DFT-PBEsol run on rhombohedral ordered In0.5Ga0.5N (R3m, No. 160), +3% uniaxial strain parallel to [0001] finished: lattice constant a = 3.324 Å, lattice constant c = 17.02 Å, density = 6.499 g/cm³, mean distance to the nearest neighbour = 2.009 Å, shortest distance from Ga to its first shell of neighbours = 1.948 Å, longest distance from Ga to its first shell of neighbours = 2.024 Å
DFT-PBEsol run on fluorite-type LaH2 (Fm-3m) finished: lattice constant a = 5.592 Å, density = 5.354 g/cm³, mean distance to the nearest neighbour = 2.421 Å; vs experiment: a = 5.667 Å (fluorite, X-ray diffraction), density = 5120 kg/m³, or 5.12 g/cm³